First-principles data

Calculations on the aqueous reaction Zn(OH)(H2O)2-OZn(OH)(H2O)2 + HF (Zn-O scission, cluster model of In, Ga, Zn or Sn oxide, e.g. IGZO, ITO) (3 extra explicit H2O, [etchant] = 1 M, incoming ligand coordinates to the metal first) with LC-ωPBE-D3(BJ)/SMD//B3LYP-D4 (remark: this method missed its lab check; includes the metal's uptake of water; the metal may hold too few waters; forms with a further bridge, which can be much lower, were left out) yield a reactant-complex free energy at 25 °C, referenced to the free reactants of -31.0 kJ mol⁻¹, an activation free energy from the separated reactants to the first transition state (Zn–F bond formation) at 25 °C of -17.7 kJ mol⁻¹, a free energy at 25 °C of the intermediate with the bond unbroken and a new non-aqua ligand on the metal centre, relative to the isolated reactants of -33.4 kJ mol⁻¹, a G(TS2) − G(separated reactants) for the Zn–O bond-breaking step at 25 °C of 6.7 kJ mol⁻¹ and a Gibbs free energy of the product complex relative to the separated reactants at 25 °C of -25.0 kJ mol⁻¹.
With DLPNO-CCSD(T)/CBS//B3LYP-D4 plus ωB97M-V/SMD solvation, we obtain for the aqueous cleavage of the Si-H bond of Si(OH)3-H by water (3 further explicit waters, in pure water, associative path) (remark: this method missed its lab check) a reactant-complex free energy at 25 °C, referenced to the free reactants of 11.4 kJ mol⁻¹, a free energy of activation from the separated reactants to the first transition state at 25 °C (Si–O bond formation with 2 hydrogen transfers) of 100.4 kJ mol⁻¹, a ΔG(separated reactants → intermediate adduct) at 25 °C of 96.2 kJ mol⁻¹, a Gibbs free energy of TS2 (Si–H bond cleavage with H transfer) relative to the separated reactants at 25 °C of 114.4 kJ mol⁻¹ and a Gibbs free energy of the product complex relative to the separated reactants at 25 °C of -71.3 kJ mol⁻¹.
Calculations on the aqueous cleavage of the Ge-O bond of GeCl2(OH)-OGeH3 (a cluster model of GeO2) by H2O2 (keeping its O-O bond) (3 further explicit waters, etchant at 1 mol/L, associative path) with r2SCAN-D4/SMD//B3LYP-D4 (remark: this method missed its lab check) yield a reactant-complex free energy at 25 °C, referenced to the free reactants of 15.0 kJ mol⁻¹, a relative free energy ΔG of the adduct IM1 at 25 °C (separated reactants taken as zero) of 24.2 kJ mol⁻¹, a relative free energy at 25 °C of the adduct formed as the second intermediate, with the sum of the isolated reactants set to zero of 26.7 kJ mol⁻¹, a G(TS3, Ge-O breaking) − ΣG(isolated reactants) at 25 °C of 48.7 kJ mol⁻¹ and a Gibbs free energy of the product complex relative to the separated reactants at 25 °C of 24.1 kJ mol⁻¹.
Calculations on the aqueous cleavage of the Si-O bond of Si(OSiH3)3-OH (a cluster model of SiO2) by HF with H3PO4 (3 further explicit waters, etchant at 1 mol/L, its parts already together, associative path) with ωB97M-V/SMD//B3LYP-D4 (remark: this method missed its lab check) yield a reactant-complex free energy at 25 °C, referenced to the free reactants of 19.8 kJ mol⁻¹, a Gibbs free energy of the first transition state (Si-F bond formation and H transfer) relative to the separated reactants at 25 °C of 54.5 kJ mol⁻¹, a relative free energy ΔG of the adduct IM1 at 25 °C (separated reactants taken as zero) of 48.6 kJ mol⁻¹, a relative free energy at 25 °C of the adduct formed as the second intermediate, with the sum of the isolated reactants set to zero of 43.1 kJ mol⁻¹, a Gibbs energy ΔG at 25 °C of the third intermediate (an adduct) referenced to infinitely separated reactants of 34.3 kJ mol⁻¹ and a Gibbs free energy of the fourth transition state (Si-O bond cleavage) relative to the separated reactants at 25 °C of 37.5 kJ mol⁻¹.
Calculations on the aqueous cleavage of the Si-O bond of Si(OH)2-O in the ring Si(OH)2O(SiH2O)3 (a cluster model of SiO2) by water (helped by H3PO4) (3 additional explicit water molecules, 1 M etchant, associative mechanism) with ωB97M-V/SMD//B3LYP-D4 (remark: this method missed its lab check) yield a reactant-complex free energy at 25 °C, referenced to the free reactants of 23.1 kJ mol⁻¹, a relative free energy ΔG of the adduct IM1 at 25 °C (separated reactants taken as zero) of 93.9 kJ mol⁻¹, a relative free energy at 25 °C of the adduct formed as the second intermediate, with the sum of the isolated reactants set to zero of 93.1 kJ mol⁻¹, a G(TS3, Si-O breaking) − ΣG(isolated reactants) at 25 °C of 93.7 kJ mol⁻¹ and a Gibbs free energy of the product complex relative to the separated reactants at 25 °C of 24.5 kJ mol⁻¹.
Calculations on neutral Si–N hydrolysis of Si(OH)2F-NHSiH3 (Si3N4 cluster model) in water (+3 explicit H2O, pure H2O, associative) with ωB97M-V/SMD//B3LYP-D4 (remark: this method missed its lab check) yield a reactant-complex free energy at 25 °C, referenced to the free reactants of 11.5 kJ mol⁻¹, an activation free energy from the separated reactants to the first transition state (Si–O bond formation) at 25 °C of 32.4 kJ mol⁻¹, a relative free energy ΔG of the adduct IM1 at 25 °C (separated reactants taken as zero) of 27.0 kJ mol⁻¹, a relative free energy at 25 °C of the adduct formed as the second intermediate, with the sum of the isolated reactants set to zero of 48.7 kJ mol⁻¹, a Gibbs free energy of TS3 (H transfer) relative to the separated reactants at 25 °C of 59.4 kJ mol⁻¹ and a Gibbs energy ΔG at 25 °C of the third intermediate (an adduct) referenced to infinitely separated reactants of 0.4 kJ mol⁻¹.
Calculations on peracetic acid oxidation of the Si-H bond of SiH2F-H in water (explicit solvation by 3 extra waters, 1 molar etchant, oxidation in more than one elementary step) with LC-ωPBE-D3(BJ)/SMD//B3LYP-D4 (remark: this method missed its lab check) yield a reactant-complex free energy at 25 °C, referenced to the free reactants of 21.3 kJ mol⁻¹, a Gibbs free energy of the first transition state (Si-O bond formation and H transfer) relative to the separated reactants at 25 °C of 36.2 kJ mol⁻¹, a ΔG(separated reactants → intermediate adduct) at 25 °C of 34.8 kJ mol⁻¹, a relative Gibbs energy of TS2 at 25 °C (forming H-O, breaking Si-H and O-O, transferring H, separated reactants = 0) of 102.5 kJ mol⁻¹ and a Gibbs free energy of the product complex relative to the separated reactants at 25 °C of -428.0 kJ mol⁻¹.
With r2SCAN-D4/SMD//B3LYP-D4, we obtain for the aqueous cleavage of the Hf-N bond of Hf(NH2)3-NHHf(NH2)3 (a cluster model of a nitrogen-rich nitride of Hf) by acid hydrolysis with H3O⁺ (hydrolysis reaction, 3 additional explicit waters, etchant concentration 1 mol/L) (remark: this method missed its lab check; includes the metal's uptake of water; the metal may hold too few waters; forms with a further bridge, which can be much lower, were left out) a reactant-complex free energy at 25 °C, referenced to the free reactants of -485.8 kJ mol⁻¹, a Gibbs free energy of activation for Hf–N bond cleavage at 25 °C relative to the separated reactants of -455.2 kJ mol⁻¹ and a Gibbs free energy of the product complex relative to the separated reactants at 25 °C of -470.1 kJ mol⁻¹.
Calculations on the aqueous cleavage of the Si-N bond of Si(NH2)3-N(CH3)2 (a cluster model of SiCN) by F⁻ (3 further explicit waters, etchant at 1 mol/L, associative path) with ωB97M-V/C-PCM//B3LYP-D4 (remark: this method missed its lab check) yield a reactant-complex free energy at 25 °C, referenced to the free reactants of 38.9 kJ mol⁻¹, an activation free energy from the separated reactants to the first transition state (Si–F bond formation) at 25 °C of 76.8 kJ mol⁻¹, a relative free energy ΔG of the adduct IM1 at 25 °C (separated reactants taken as zero) of 60.0 kJ mol⁻¹, a relative free energy at 25 °C of the adduct formed as the second intermediate, with the sum of the isolated reactants set to zero of 42.4 kJ mol⁻¹, a G(TS3, Si-N breaking) − ΣG(isolated reactants) at 25 °C of 58.0 kJ mol⁻¹ and a Gibbs free energy of the product complex relative to the separated reactants at 25 °C of 2.0 kJ mol⁻¹.
Calculations on the aqueous cleavage of the Si-N bond of Si(NH2)2(OH)-NHSiH3 (a cluster model of silicon nitride) by water (helped by H2SO4) (3 further explicit waters, etchant at 1 mol/L, its parts already together, associative path) with LC-ωPBE-D3(BJ)/SMD//B3LYP-D4 (remark: this method missed its lab check) yield a reactant-complex free energy at 25 °C, referenced to the free reactants of -31.1 kJ mol⁻¹, an activation free energy from the separated reactants to the first transition state (Si–O bond formation) at 25 °C of -24.2 kJ mol⁻¹, a relative free energy ΔG of the adduct IM1 at 25 °C (separated reactants taken as zero) of -60.0 kJ mol⁻¹, a relative free energy at 25 °C of the adduct formed as the second intermediate, with the sum of the isolated reactants set to zero of -86.5 kJ mol⁻¹, a Gibbs free energy of TS3 (H transfer) relative to the separated reactants at 25 °C of -66.5 kJ mol⁻¹ and a Gibbs energy ΔG at 25 °C of the third intermediate (an adduct) referenced to infinitely separated reactants of -77.2 kJ mol⁻¹.
With ωB97M-V/C-PCM//B3LYP-D4, we obtain for the aqueous cleavage of the Si-O bond of Si(OSiH3)3-OH (a cluster model of SiO2) by HF with H3O⁺ (3 further explicit waters, etchant at 1 mol/L, its parts already together, associative path) (remark: this method missed its lab check) a reactant-complex free energy at 25 °C, referenced to the free reactants of 30.6 kJ mol⁻¹, a free energy of activation from the separated reactants to the first transition state at 25 °C (Si–F bond formation with 2 hydrogen transfers) of 80.7 kJ mol⁻¹, a relative free energy ΔG of the adduct IM1 at 25 °C (separated reactants taken as zero) of 60.5 kJ mol⁻¹, a relative free energy at 25 °C of the adduct formed as the second intermediate, with the sum of the isolated reactants set to zero of 41.0 kJ mol⁻¹, a G(TS3, Si-O breaking) − ΣG(isolated reactants) at 25 °C of 42.2 kJ mol⁻¹ and a Gibbs free energy of the product complex relative to the separated reactants at 25 °C of 6.1 kJ mol⁻¹.
With DLPNO-CCSD(T)/CBS//B3LYP-D4 plus ωB97M-V/SMD solvation, we obtain for Si-H bond cleavage in SiH(SiH3)2-H (Si cluster model) by aqueous F⁻ (1 further explicit water, etchant at 1 mol/L, associative path) (remark: this method missed its lab check; with so few waters the separated reactants lie too high, so the etchant seems too reactive) a reactant-complex free energy at 25 °C, referenced to the free reactants of 23.1 kJ mol⁻¹, an activation free energy from the separated reactants to the first transition state (Si–F bond formation) at 25 °C of 31.5 kJ mol⁻¹, a ΔG(separated reactants → intermediate adduct) at 25 °C of 15.6 kJ mol⁻¹, a Gibbs free energy of TS2 (Si–H bond cleavage with H transfer) relative to the separated reactants at 25 °C of 78.0 kJ mol⁻¹ and a Gibbs free energy of the product complex relative to the separated reactants at 25 °C of -30.7 kJ mol⁻¹.
Calculations on the aqueous cleavage of the Si-O bond of Si(OH)F2-OH by F⁻ (3 further explicit waters, etchant at 1 mol/L, associative path) with PBE0-D3(BJ)/SMD//B3LYP-D4 (remark: this method missed its lab check) yield a reactant-complex free energy at 25 °C, referenced to the free reactants of -1.0 kJ mol⁻¹, an activation free energy from the separated reactants to the first transition state (Si–F bond formation) at 25 °C of 20.7 kJ mol⁻¹, a relative free energy ΔG of the adduct IM1 at 25 °C (separated reactants taken as zero) of -9.4 kJ mol⁻¹, a Gibbs energy of the Si–O bond-forming transition state (TS2) at 25 °C measured from the reactants at infinite separation of 32.7 kJ mol⁻¹, a relative free energy at 25 °C of the adduct formed as the second intermediate, with the sum of the isolated reactants set to zero of 30.7 kJ mol⁻¹ and a relative free energy of TS3 (2 H transfers, 25 °C, isolated reactants = 0) of 54.0 kJ mol⁻¹.
Calculations on H3PO4-induced splitting of Si(OH)2F-OSi(OH)3 (SiO2 model cluster) at its Si–O bond with H3O⁺ as co-reactant under aqueous conditions (3 more waters included explicitly, 1 mol dm⁻³ etchant with its components already associated, proceeds associatively) with PBE0-D3(BJ)/SMD//B3LYP-D4 (remark: this method missed its lab check) yield a reactant-complex free energy at 25 °C, referenced to the free reactants of -7.2 kJ mol⁻¹, an activation free energy from the separated reactants to the first transition state (Si–O bond formation) at 25 °C of 40.6 kJ mol⁻¹, a relative free energy ΔG of the adduct IM1 at 25 °C (separated reactants taken as zero) of 27.2 kJ mol⁻¹, a G_rel of the 2nd TS (H transfer, 25 °C, reference: reactants at infinite separation) of 50.7 kJ mol⁻¹, a relative free energy at 25 °C of the adduct formed as the second intermediate, with the sum of the isolated reactants set to zero of 45.9 kJ mol⁻¹ and a G(TS3, Si-O breaking) − ΣG(isolated reactants) at 25 °C of 46.7 kJ mol⁻¹.
Calculations on the aqueous reaction of HF with Si(NH2)3–NHSiF3 (a molecular model of silicon nitride) to cleave the Si–N linkage (3 additional explicit water molecules, 1 M etchant, associative mechanism) with r2SCAN-D4/SMD//B3LYP-D4 (remark: this method missed its lab check) yield a reactant-complex free energy at 25 °C, referenced to the free reactants of -0.2 kJ mol⁻¹, an activation free energy from the separated reactants to the first transition state (Si–F bond formation) at 25 °C of 14.3 kJ mol⁻¹, a relative free energy ΔG of the adduct IM1 at 25 °C (separated reactants taken as zero) of -59.6 kJ mol⁻¹, a relative free energy at 25 °C of the adduct formed as the second intermediate, with the sum of the isolated reactants set to zero of -28.1 kJ mol⁻¹, a ΔG(25 °C) for separated reactants → TS3 (H transfer accompanying Si–O formation) of 21.5 kJ mol⁻¹ and a Gibbs energy ΔG at 25 °C of the third intermediate (an adduct) referenced to infinitely separated reactants of -67.8 kJ mol⁻¹.
Calculations on the aqueous cleavage of the In-O bond of In(OH)2(H2O)-OSn(OH)3 (a cluster model of an oxide of In, Ga, Zn or Sn, such as IGZO or ITO) by HF with H3O⁺ (3 further explicit waters, etchant at 1 mol/L, its parts already together, a path on which the metal first binds the new group) with r2SCAN-D4/SMD//B3LYP-D4 (remark: this method missed its lab check; includes the metal's uptake of water; the metal may hold too few waters; forms with a further bridge, which can be much lower, were left out) yield a reactant-complex free energy at 25 °C, referenced to the free reactants of -161.4 kJ mol⁻¹, an activation free energy from the separated reactants to the first transition state (In–F bond formation) at 25 °C of -124.4 kJ mol⁻¹, a free energy at 25 °C of the intermediate with the bond unbroken and a new non-aqua ligand on the metal centre, relative to the isolated reactants of -178.5 kJ mol⁻¹, a G(TS2) − G(separated reactants) for the In–O bond-breaking step at 25 °C of -127.9 kJ mol⁻¹ and a Gibbs free energy of the product complex relative to the separated reactants at 25 °C of -159.9 kJ mol⁻¹.
Calculations on the aqueous TaO(OH)2-OTaO(OH)2 + OH⁻ reaction (Ta–O cleavage, Ta2O5 cluster model) (hydrolysis reaction, 3 additional explicit waters, etchant concentration 1 mol/L) with PBE0-D3(BJ)/SMD//B3LYP-D4 (remark: this method missed its lab check; includes the metal's uptake of water; the metal may hold too few waters; forms with a further bridge, which can be much lower, were left out) yield a reactant-complex free energy at 25 °C, referenced to the free reactants of -100.5 kJ mol⁻¹, a Gibbs free energy of activation for Ta–O bond cleavage at 25 °C relative to the separated reactants of -37.0 kJ mol⁻¹ and a Gibbs free energy of the product complex relative to the separated reactants at 25 °C of -51.5 kJ mol⁻¹.
Calculations on the Ge–H cleavage reaction of GeH3-H with HF2⁻ in water (direct mechanism with no adduct intermediate, 3 additional explicit waters, etchant concentration 1 mol/L) with DLPNO-CCSD(T)/CBS//B3LYP-D4 plus ωB97M-V/SMD solvation (remark: this method missed its lab check) yield a reactant-complex free energy at 25 °C, referenced to the free reactants of 28.0 kJ mol⁻¹, a Gibbs free energy of activation for Ge–F bond formation, Ge–H bond cleavage and H transfer at 25 °C relative to the separated reactants of 145.0 kJ mol⁻¹ and a Gibbs free energy of the product complex relative to the separated reactants at 25 °C of 22.9 kJ mol⁻¹.
With PBE0-D3(BJ)/SMD//B3LYP-D4, we obtain for hydrolysis of the Sc–O bond in the Sc2O3 cluster model Sc(OH)2(H2O)-OSc(OH)2(H2O) by H2O in aqueous solution (hydrolysis in pure water, 3 additional explicit water molecules) (remark: this method missed its lab check; includes the metal's uptake of water; the metal may hold too few waters; forms with a further bridge, which can be much lower, were left out) a reactant-complex free energy at 25 °C, referenced to the free reactants of -40.1 kJ mol⁻¹, a Gibbs free energy of activation for Sc–O bond cleavage at 25 °C relative to the separated reactants of -5.1 kJ mol⁻¹ and a Gibbs free energy of the product complex relative to the separated reactants at 25 °C of -23.1 kJ mol⁻¹.
With DLPNO-CCSD(T)/CBS//B3LYP-D4 plus ωB97M-V/SMD solvation, we obtain for the attack of HF2⁻ on Si(OH)2F-CH2SiH3 (a cluster representing SiC or SiCO) with Si–C cleavage in water (3 additional explicit water molecules, 1 M etchant, associative mechanism) (remark: this method missed its lab check) a reactant-complex free energy at 25 °C, referenced to the free reactants of 13.1 kJ mol⁻¹, a Gibbs free energy of the first transition state (Si-F bond formation and H transfer) relative to the separated reactants at 25 °C of 68.9 kJ mol⁻¹, a ΔG(separated reactants → intermediate adduct) at 25 °C of 26.6 kJ mol⁻¹, a G_rel(TS2) at 25 °C (Si–C bond rupture and H transfer, separated reactants = 0) of 142.0 kJ mol⁻¹ and a Gibbs free energy of the product complex relative to the separated reactants at 25 °C of -99.3 kJ mol⁻¹.
With ωB97M-V/SMD//B3LYP-D4, we obtain for the aqueous cleavage of the Ga-O bond of Ga(OH)2(H2O)-OSn(OH)3 (a cluster model of an oxide of In, Ga, Zn or Sn, such as IGZO or ITO) by oxalic acid (3 extra explicit H2O, [etchant] = 1 M, incoming ligand coordinates to the metal first) (remark: this method missed its lab check; includes the metal's uptake of water; the metal may hold too few waters; forms with a further bridge, which can be much lower, were left out) a reactant-complex free energy at 25 °C, referenced to the free reactants of -67.5 kJ mol⁻¹, an activation free energy from the separated reactants to the first transition state (Ga–O bond formation) at 25 °C of -62.8 kJ mol⁻¹, a relative Gibbs energy of intermediate 1 (bond intact, new group other than H2O on the metal center, 25 °C, separated reactants = 0) of -82.7 kJ mol⁻¹, a Gibbs energy of the Ga–O bond-forming transition state (TS2) at 25 °C measured from the reactants at infinite separation of -72.1 kJ mol⁻¹, a Gibbs free energy of the second intermediate (bond intact, new non-water ligand on the metal) relative to the separated reactants at 25 °C of -134.0 kJ mol⁻¹ and a G(TS3, Ga-O breaking) − ΣG(isolated reactants) at 25 °C of -72.8 kJ mol⁻¹.
Calculations on aqueous-phase OH⁻ attack cleaving the Zr–N linkage of the ZrF3-NHZr(OH)3 cluster representing an oxidized zirconium nitride surface (hydrolysis reaction, 3 additional explicit waters, etchant concentration 1 mol/L) with ωB97M-V/C-PCM//B3LYP-D4 (remark: this method missed its lab check; includes the metal's uptake of water; the metal may hold too few waters; forms with a further bridge, which can be much lower, were left out) yield a reactant-complex free energy at 25 °C, referenced to the free reactants of -238.9 kJ mol⁻¹, a Gibbs free energy of activation for Zr–N bond cleavage at 25 °C relative to the separated reactants of -193.8 kJ mol⁻¹ and a Gibbs free energy of the product complex relative to the separated reactants at 25 °C of -298.7 kJ mol⁻¹.
With r2SCAN-D4/SMD//B3LYP-D4, we obtain for Si(OH)2F–OSiH3 + H3O⁺(aq) (Si–O acid hydrolysis, SiO2 cluster model) (2 additional explicit water molecules, 1 M etchant, associative mechanism) (remark: this method missed its lab check; probably too high, as the hydronium must stay beside the bond) a reactant-complex free energy at 25 °C, referenced to the free reactants of 17.7 kJ mol⁻¹, a Gibbs free energy of the first transition state (Si-O bond formation and H transfer) relative to the separated reactants at 25 °C of 77.5 kJ mol⁻¹, a relative free energy ΔG of the adduct IM1 at 25 °C (separated reactants taken as zero) of 73.9 kJ mol⁻¹, a relative free energy at 25 °C of the adduct formed as the second intermediate, with the sum of the isolated reactants set to zero of 75.2 kJ mol⁻¹, a G(TS3, Si-O breaking) − ΣG(isolated reactants) at 25 °C of 76.1 kJ mol⁻¹ and a Gibbs free energy of the product complex relative to the separated reactants at 25 °C of 46.9 kJ mol⁻¹.
Calculations on the aqueous cleavage of the Ge-Ge bond of GeH2(GeH3)-GeH3 (a cluster model of germanium) by HF with acetic acid (explicit solvation by 3 extra waters, 1 molar etchant in preassociated form, direct channel, not via an adduct) with PBE0-D3(BJ)/SMD//B3LYP-D4 (remark: this method missed its lab check) yield a reactant-complex free energy at 25 °C, referenced to the free reactants of 26.4 kJ mol⁻¹, a Gibbs energy of activation Δ‡G at 25 °C referenced to the separated reactants (Ge–F bond making, Ge–Ge bond breaking, 2 hydrogen transfers) of 160.1 kJ mol⁻¹ and a Gibbs free energy of the product complex relative to the separated reactants at 25 °C of 50.4 kJ mol⁻¹.